Simulation summary

| Compound | System | Functional | Remark | Initial-state Zn 1s binding-energy shift (relative to its element's mean in the defect-free film) [eV] | Initial-state Zn 1s binding-energy shift (relative to the same atom without the defect) [eV] |
|---|---|---|---|---|---|
| amorphous InGaZnO4 | Zn atom (bonded to 4 O; to 5 O without the defect; 3.55 Å from the defect) at an O vacancy (charge +2; the missing O was bonded to 1 In, 1 Ga and 1 Zn; nearest metals In at 1.7 Å, Zn at 2.1 Å, Zn at 3.0 Å, Ga at 3.1 Å and Ga at 3.4 Å) | r²SCAN | not checked against measurements; a learned potential made the glass; includes a lasting rearrangement of the glass; without the cell's charged background, about 0.2 eV higher per unit of positive charge; with the core hole its sign may differ | 0.31 | 0.05 |